Simulation summary

Al2O7Te2 (space group C2/c, no. 15) | r²SCAN | inverse volume compressibility 43.0 GPa
Ag5GaSn (space group C2/c, no. 15) | r²SCAN | cell volume per atom 18 Å³ per atom
AuLaZn2 (space group Amm2, no. 38) | r²SCAN | heat of formation -0.5 eV per atom
LiMg5Sc2 (space group I4/mmm, no. 139) | r²SCAN | Sc 3d orbital occupancy per atom 2.1 | mean energy of the filled scandium 3d states measured from the Fermi level -0.99 eV
Tl2AgPaTe4 (space group P2/m) | r²SCAN+rVV10 shifted to the HSE06 gap | calculated blueshift of the absorption onset from the bandgap 0.29 eV | photon energy at which the direct absorption coefficient reaches 10 μm⁻¹ 1.66 eV | direct optical absorption coefficient α at λ = 589 nm 20 per μm | maximum theoretical PV efficiency for a 0.5-micrometer-thick absorber (direct absorption only) 21.4 %
IrLuO6Ra2 (space group Fm-3m, no. 225) | r²SCAN | D(E_F) 0.30 per eV per atom
spinel CdAl2S4 (space group Fd-3m) | r²SCAN | mean Cd Bader volume 19.7 Å³ | mean Al Bader volume 4.8 Å³ | mean S Bader volume 26.8 Å³
CsGa2HgI8 (space group P-3, no. 147) | r²SCAN+rVV10 shifted to the HSE06 gap | calculated blueshift of the absorption onset from the bandgap 0.19 eV | photon energy at which the direct absorption coefficient reaches 10 μm⁻¹ 0.73 eV | direct optical absorption coefficient α at λ = 589 nm 2.6 per μm